Computed values

Q: What does HSEsol give for the B4 magnesium monosulfide(11-20) surface (14.1 Å thin film)?
A: The VBM depth below vacuum is 7.19 eV.

Q: What does DFT-LDA give for a nanosheet of GeSbTe [No. 52] (2 monolayers)?
A: The VBM depth below vacuum is 5.20 eV.

Task: estimate the r2SCAN+D3(BJ) result for the MgCdZnSe3(010) surface [No. 44] (8.3 Å thin film).
Answer: VBM depth below vacuum 6.09 eV

Q: What does hybrid DFT (HSE06) give for the scrutinyite-type tin(IV) oxide(110) surface (7.3 Å thin film)?
A: The VBM depth below vacuum is 8.44 eV.
In the lab, SnO2 (P42/mnm) shows an ionisation energy of 8.6 eV.

Task: estimate the r2SCAN+D3(BJ) result for a nanosheet of In2TeSe [No. 164] (layer number N = 1) (remark: doubtful).
Answer: VBM depth below vacuum 5.61 eV

Task: estimate the DFT (PBEsol) result for the LaNiSb(11-20) surface [No. 194] (6.5 Å thin film).
Answer: VBM depth below vacuum 3.69 eV

Task: estimate the HSE06+D3 result for a nanosheet of In2Sb4Te9 [No. 8] (2 monolayers) (remark: doubtful).
Answer: VBM depth below vacuum 5.31 eV

Q: What does hybrid DFT (HSE06) give for the (100) surface of Tl2HgGeTe4 [I-42m] (12.5 Å film)?
A: The VBM depth below vacuum is 5.54 eV.